Simulation summary

zinc-blende GaP, Au substitutional on Ga, charge +1, spin 3/2, about Td symmetry, nucleus: Au with 4 P at 2.42 Å, part of the defect and with the most spin; HSE (remark: transition-metal guests' couplings missed their lab check; the ground state is unsure; the orbital term is left out, and may be large); ¹⁹⁷Au principal hyperfine coupling constant of smallest magnitude -59.7 MHz; intermediate-magnitude principal value of the ¹⁹⁷Au hyperfine tensor -59.7 MHz; A(¹⁹⁷Au) principal value (largest in magnitude) -59.7 MHz; core-polarization contribution to the isotropic ¹⁹⁷Au hyperfine coupling -15.2 MHz